First-principles data

Q: What does r2SCAN give for Sr2ScSnO6 [Fm-3m]?
A: The D(E$_{F}$) is 0.43 per eV per atom.

Task: estimate the r2SCAN+U result for rhombohedral Li$_{2}$CrTc$_{3}$O$_{8}$ [R3m, no. 160].
Answer: effective valence band density of states (300 K) 1.5e+19 cm⁻³, spacing between the uppermost valence band and the next one of like spin 2.15 eV and energy separation between the spin-up and spin-down valence-band maxima 0.62 eV

Q: What does r2SCAN+rVV10 give for cubic Ag$_{3}$CrSe$_{4}$ [P$\bar{4}$3m, no. 215]?
A: The log-log slope of magnetic moment versus volume is -0.36 and the bulk modulus B is 22.5 GPa.

Q: What does r2SCAN give for cubic Au$_{9}$In$_{4}$ [P$\bar{4}$3m, no. 215]?
A: The bare intraband plasma frequency ħω_p is 4.47 eV, the energy of the lowest-lying plasmon is 10.63 eV, the plasmonic quality factor −ε$_{1}$/ε$_{2}$ at 633 nm is 1.2, the solar-weighted absorptance of an optically thick sample is 23 %, the daylight transmittance of a 10 nm film is 22 % and the interband ε$_{2}$ averaged over 800–2500 nm is 77.